{"compound": "a-HfO2 (6.7 OH/nm²)", "system": "reaction HfCl4 → HfCl3* + Cl* at a full inhibitor layer of dichlorodimethylsilane (bound by SiMe2Cl2 + H* → SiC2H6Cl* + HCl; 3.3 per nm²), 10 Pa gas pressure, 1.19 nm² cell", "method": "transition-state theory on optB88-vdW//r2SCAN+rVV10", "remark": "not checked against measurements; an unconfirmed saddle; one patch of a glass that a learned potential made; the product can fall back, so it assumes a further step that takes 1 s; with estimated vibrations", "log10(r_net / s⁻¹) per site at 150 °C, competing reactions neglected": -26.2, "log10(r_net / s⁻¹) per site at 250 °C, competing reactions neglected": -23.7, "log10(r_net / s⁻¹) per site at 350 °C, competing reactions neglected": -22.1}